DFT results

compound & space group & theory & shear modulus G [GPa] & elastic modulus [GPa] \\
\hline
BeCu$_2$GeSe$_4$ & I$\bar{4}$ & DFT (r2SCAN) & 37 & 94 \\
ScI2Cl & C2/m & r²SCAN+rVV10 & 7 & 17 \\